Calculated properties

Sc3Cu in Pnma, (010) surface, 13.0 Å film
functional: DFT (r2SCAN)
surface energy σ: 1.54 J m-2

Ag₃PSe₄ in Pmn2₁, substitutional S on the Se site (site 1 of 3), 1 in 16
functional: hybrid DFT (HSE06)
calculated largest energy gap near the Fermi level: 1.360 eV
calculated E_LUMO − E_HOMO: 1.360 eV

Tl2HfBr2I4 in C2/m
functional: MS2
remark: doubtful: it includes the strain energy of another functional's geometry
heat of formation: -1.01 eV per atom

UCoAl in P-62m, (10-10) surface, 11.2 Å film
functional: SevenNet-l3i5 (machine-learned potential)
surface energy σ: 1.52 J m-2

RhCr₈ in I4/mmm, neutral Cr vacancy (8-fold site), 27-atom cell, Rh-rich
functional: DFT (PBEsol)
E_form: 1.93 eV

MnAl3, (100) film, about 9 Å thick, with Ga for the outermost Al
functional: DFT (PBEsol)
mean nearest-neighbour distance: 2.391 Å
thickness excluding van der Waals radii: 7.832 Å
distance from a substituted site to the nearest host atom in the film: 2.492 Å

SnAuSb₂ in I4̄2d
functional: TASK
density of states N(E) averaged over approximately EF ± 0.2 eV: 0.471 states/eV per atom

HgMgSeTe in Pmm2, neutral Te antisite on the Se site, 32-atom cell
functional: DD-r2SCANH
calculated largest energy gap near the Fermi level: 1.568 eV
calculated E_LUMO − E_HOMO: 1.568 eV

CoNaK₂N₆O₁₂ in Fm3̄, neutral K vacancy, 44-atom cell
functional: DFT (PBEsol)
total spin magnetic moment of the cell: 1 Bohr magnetons
largest atomic spin magnetic moment: 0.028 Bohr magnetons

Ag₂LiRbBr₄ in I222, neutral Br vacancy, 32-atom cell
functional: DFT (r2SCAN)
mean radial displacement of the defect's first coordination shell (positive outward): 0.659 Å
maximum host-atom displacement: 1.374 Å

Sr2Zn5Sn3 in Cmm2
functional: DFT (r2SCAN)
density of states N(E) averaged over approximately EF ± 0.4 eV: 0.256 states/eV per atom

Au₄RbCs₃O₄ in Imm2
functional: hybrid DFT (HSE06)
ρ: 6.864 g cm⁻³
mean nearest-neighbour distance: 2.354 Å
a-axis length: 6.174 Å
unit-cell parameter b: 10.16 Å
lattice parameter c: 10.30 Å
Rb–neighbour distance averaged over the 4 closest atoms: 3.022 Å